DFT results

Within PBE0-D3(BJ) on r²SCAN+rVV10 geometries, the reaction Sn-O + H2 → Sn-H + H-O of one molecule with one Sn-O bond in vitreous SnO2 (attack on the Sn of an SnO5 unit at one 2.05 Å bond chosen for a low saddle point, leaving O shared by 3 Sn at 102° and 131° to that bond) (remark: barely checked against measurements; a learned potential made the glass; other bonds change too; probably about 0.2 eV too low, to judge by coupled cluster on molecules; the search is unsure in glasses with a metal; reducing the cations instead may be far more favourable; the H passes by way of another atom; the attacked bond doesn't fully break) is found to have an ETS (vs. free gas + empty glass) of 0.32 eV and a barrier to reaction from the molecule's energetically most favourable state beside the bond of 0.17 eV.

The reaction Ge-Se + H2S → Ge-SH + H-Se of one molecule with one Ge-Se bond in vitreous GeSe2 (attack on Ge bonded to 4 Se, cleaving one typical 2.39 Å bond to Se that bridges 2 Ge at 80°) was studied in r²SCAN+rVV10 (remark: barely checked against measurements; a learned potential made the glass; probably about 0.2 eV too low, to judge by coupled cluster on molecules), where its ETS (vs. free gas + empty glass) equals 1.17 eV and its barrier to reaction from the molecule's energetically most favourable state beside the bond equals 0.78 eV.

Within PBE0-D3(BJ) on r²SCAN+rVV10 geometries, the reaction Si-O + H2 → Si-H + H-O of one molecule with one Si-O bond in amorphous MgSiO3 (at one 1.73 Å bond picked as typical, with the attacked Si bonded to 4 O, and the leaving O to 2 Si and 1 Mg at angles of 94° and 158° to the bond) (remark: barely checked against measurements; a learned potential made the glass; other bonds change too; probably about 0.2 eV too low, to judge by coupled cluster on molecules; the search is unsure in glasses with a metal; a higher saddle may lie on the way) is found to have an ETS (vs. free gas + empty glass) of 2.48 eV and a barrier to reaction from the molecule's energetically most favourable state beside the bond of 1.54 eV.

The reaction Ge-Se + H2 → Ge-H + H-Se of one molecule with one Ge-Se bond in vitreous GeSe (one typical 2.4 Å bond, attacked Ge coordination: 2 Se + 2 Ge, leaving Se coordination: 2 Ge, angle at leaving Se: 96°) was studied in r²SCAN on r²SCAN+rVV10 geometries (remark: barely checked against measurements; a learned potential made the glass; probably about 0.2 eV too low, to judge by coupled cluster on molecules), where its ETS (vs. free gas + empty glass) equals 2.21 eV and its barrier to reaction from the molecule's energetically most favourable state beside the bond equals 2.05 eV.

The reaction Si-N + CH3OH → Si-OCH3 + H-N of one molecule with one Si-N bond in a-SiOCN containing 11 at.% H (Si40O40N18C10H14 cell) (one representative 1.74 Å bond, attacked Si coordinated by 2 O and 2 N, leaving N by 3 Si at 107° and 124° to that bond) was studied in PBE0-D3(BJ) on r²SCAN+rVV10 geometries (remark: barely checked against measurements; the glass is a bond-switching model; probably about 0.2 eV too low, to judge by coupled cluster on molecules), where its ETS (vs. free gas + empty glass) equals 1.79 eV and its barrier to reaction from the molecule's energetically most favourable state beside the bond equals 2.52 eV.

The reaction B-O + H2 → B-H + H-O of one molecule with one B-O bond in borosilicate glass with four B to 15 Si (modelled as Si30B8O72) (mean over 3 typical bonds) was studied in r²SCAN+rVV10 (remark: barely checked against measurements; the glass is a bond-switching model; probably about 0.2 eV too low, to judge by coupled cluster on molecules; at some sites the attacked bond doesn't fully break), where its ETS (vs. free gas + empty glass) equals 2.05 eV and its barrier to reaction from the molecule's energetically most favourable state beside the bond equals 1.94 eV.

The reaction Pt(MeCp)Me3 → C9H15Pt* + H* (dissociative adsorption) on pristine Pt(111) surface (slab model with a 1.07 nm² lateral cell) was studied in RPBE//r²SCAN+rVV10 (remark: r2SCAN+rVV10 missed its lab check on barriers; its electronic state is in doubt), where its ETS relative to separated reactants equals 1.34 eV and its reverse barrier height Eb,rev equals 0.79 eV.

Within HSE06-D3(BJ)//r²SCAN+rVV10, the etch step (*O)SiF3 + Cl(g) → *O• + SiClF3(g) (Cl• breaking the last Si-O back bond, from the Si side; once the site has reacted with 1 HF) on amorphous SiO2 with 4.1 F per nm² (at a site where one Si atom starts bonded to F at 1.56, F at 1.56, F at 1.57, O at 1.60 Å, 1.45 nm² cell) (remark: this method missed its lab check on barriers; one patch of a glass that a learned potential made; one site of one small amorphous model; semilocal DFT tends to lower or remove radicals' barriers; the surface is metastable, as it has a lower form; without the halogen atom's spin-orbit coupling) is found to have a transition state energy with respect to the separated reactants of 0.99 eV.

Within rev-vdW-DF2 on r²SCAN+rVV10 geometries, the reaction Si-H + HBr → Si-Br + H2 of one molecule with one Si-H bond in amorphous hydrogenated silicon with 10 at.% hydrogen content (simulated as H12Si108) (lowest obtained in a survey of bonds of the same type) (remark: barely checked against measurements; a learned potential made the glass; some cells of the glass have a lower form; probably about 0.2 eV too low, to judge by coupled cluster on molecules; the molecule may have easier ways to react; a higher saddle may lie on the way) is found to have an ETS (vs. free gas + empty glass) of -0.07 eV.

Within rev-vdW-DF2 on r²SCAN+rVV10 geometries, the reaction Si-O + CH3OH → Si-OCH3 + H-O of one molecule with one Si-O bond in vitreous Si2N2O (local geometry of one site picked for low-energy transition and final states: 1.63 Å bond from the attacked Si (3 O and 1 N ligands) to the leaving O (bound to 2 Si, 120° apart)) (remark: barely checked against measurements; a learned potential made the glass; probably about 0.2 eV too low, to judge by coupled cluster on molecules; the attacked bond doesn't fully break) is found to have an ETS (vs. free gas + empty glass) of 0.48 eV and a barrier to reaction from the molecule's energetically most favourable state beside the bond of 1.00 eV.

Within r²SCAN on r²SCAN+rVV10 geometries, the reaction As-Se + H2 → As-H + H-Se of one molecule with one As-Se bond in vitreous As2Se3 (attack on As bonded to 3 Se, cleaving one typical 2.42 Å bond to Se that bridges 2 As at 91°) (remark: barely checked against measurements; a learned potential made the glass; probably about 0.2 eV too low, to judge by coupled cluster on molecules; the attacked bond doesn't fully break) is found to have an ETS (vs. free gas + empty glass) of 1.86 eV and a barrier to reaction from the molecule's energetically most favourable state beside the bond of 1.70 eV.

Within PBE0-D3(BJ) on r²SCAN+rVV10 geometries, the reaction Si-O + NH3 → Si-NH2 + H-O of one molecule with one Si-O bond in Si44O66 model of amorphous SiOₓ with x = 1.5 (at one Si–O bond (1.63 Å) chosen for its low-lying transition state, where the attacked Si has 3 O and 1 Si neighbors and the leaving O has 2 Si neighbors and a bond angle of 157°) (remark: barely checked against measurements; the glass is a bond-switching model; probably about 0.2 eV too low, to judge by coupled cluster on molecules; the highest of 2 saddles; a higher saddle may lie on the way) is found to have an ETS (vs. free gas + empty glass) of 0.86 eV and a barrier to reaction from the molecule's energetically most favourable state beside the bond of 1.22 eV.